{"formula": "gas-phase dissociation HfCp(NH2) → HfCp + NH2", "xc": "r²SCAN-D4//ωB97X-D3(BJ)", "remark": "not checked against measurements", "bond dissociation energy at 0 K [eV]": 4.42}
{"formula": "beta-Si3N4", "sg": "P63/m", "case": "As on Si's site, charge 0, spin 1/2, about Cs symmetry, nucleus: As with 4 N at 1.84 to 1.93 Å, part of the defect and with the most spin", "xc": "HSE06", "remark": "this charge is never the stable one; the isotropic part lacks core polarization; in a test radical the isotropic part was over 25% off the all-electron value", "principal ⁷⁵As hyperfine value (smallest in size) [MHz]": 4988, "principal ⁷⁵As hyperfine value (middle in size) [MHz]": 5041, "principal ⁷⁵As hyperfine value (largest in size) [MHz]": 5176}